{"formula": "Rh(acac)(CO)2 adsorbed on Rh(211) precovered with 11.2 H per nm²", "case": "1.78 nm² cell, acac: acetylacetonate", "xc": "rev-vdW-DF2", "largest Rh-C bond length inside the adsorbate [angstrom]": 2.03}